Calculated properties

Q: What does r2SCAN give for IrF₃ (R3̄c)?
A: The e⁻ polaron eff. mass is 4.7 m₀ and the polaron-renormalized hole effective mass is 3.2 m₀.